DFT results

| Crystal | Symmetry | System | Method | Remark | Result |
|---|---|---|---|---|---|
| ordered Hf0.5Zr0.5O2 | #2 | Er-for-Hf substitution (Er(Hf)), ordered phase of the alloy | r²SCAN with HSE06 band edges + a polaron self-interaction correction | a charge may not be stable; such peaks were too low in GaN; this method missed its lab check on levels | emission peak energy for radiative electron capture in charge state 0 3.64 eV |
| Mg3Au | #185 | r2SCAN-relaxed structure | LAK | - | average carrier speed at the Fermi level 9.85 ×10⁵ m/s |
| C14 Laves phase LuOs2 | - | r2SCAN-relaxed structure | HSE06 + Boltzmann transport with a constant mean free path | not checked against measurements | orbital magnetoresistance with the field perpendicular to the current (three-axis average, field × mean free path = 100 T nm) 1.4 %; orbital magnetoresistance with the field perpendicular to the current (three-axis average, field × mean free path = 1000 T nm) 41 %; longitudinal orbital MR (three-axis average, field × mean free path = 100 T nm) 0.64 %; longitudinal orbital MR (three-axis average, field × mean free path = 1000 T nm) 14 % |
| Hf2Al3 | Fdd2 | r2SCAN structure, axes c < a < b | LAK + Boltzmann transport with a constant mean free path | the same calculation in r2SCAN missed its lab check | apparent carrier concentration from the magnitude of the mean Hall coefficient at 295 K 1.51 ×10²² cm⁻³; μ_Hall/ℓ (T = 295 K, MFP ℓ in nm) 2.24 cm²/(V s) |
| InGaZnO4 | #10 | defect pair of H at an interstitial site and a Li-for-Zn substitution (H(i)–Li(Zn)), Ga and Zn ordered in rows, charge 0, C1 symmetry, local vibrational mode: the highest of 3, mainly a stretch of O-H | PBEsol at r²SCAN's lattice | rough, as the stretch pulls hard on its neighbours | wave number within the harmonic approximation 2715 cm^-1 |
| adsorbed SiH2Br2 on bare Cu(111) | - | adsorbed as the whole molecule, 1.14 per square nanometre | r²SCAN+rVV10 | at best metastable, as a reacted form is lower in r2SCAN+rVV10 | shortest bond from adsorbate Br to surface Cu 2.79 Å; shortest bond from adsorbate Si to surface Cu 2.29 Å; shortest bond from adsorbate H to surface Cu 1.63 Å; largest change in Si-H bond length on adsorption 0.205 Å; largest change in Br-Si bond length on adsorption 0.083 Å |
| reaction AlH(CH3CH(CH3)O)* → Al(CH3CH(CH3)O)* + H* on Al-terminated γ-TiAl(110) | - | - | harmonic transition-state theory on r²SCAN+rVV10//rev-vdW-DF2 | the same calculation in rev-vdW-DF2 missed its lab check on barriers; the slab's lower magnetic state isn't used | log10 k_fwd (s⁻¹) at 200 °C 7.8; log10 k_fwd (s⁻¹) at 300 °C 8.7; log10 k_fwd (s⁻¹) at 400 °C 9.3; log10 of the reverse rate coefficient in s⁻¹ per surface site at 300 °C, for unit coverages of the reacting species 7.6 |
| reaction [Cu(NH3)3(H2O)]⁺ + NH3 ⇌ [Cu(NH3)4]⁺ + H2O in aqueous solution | - | - | ωB97M-V/SMD//B3LYP-D4 with 12 explicit outer waters | this method missed its lab check; the method's mean absolute error on like measurements is 1.8 log units | log10 of the complex formation constant at 25 °C -0.5; ΔG° of reaction at 25 °C 2.7 kJ mol⁻¹ |